Computed values

- GaAl3PSb3 in Pm: mBJ (remark: doubtful) electron effective mass m* 0.24 mₑ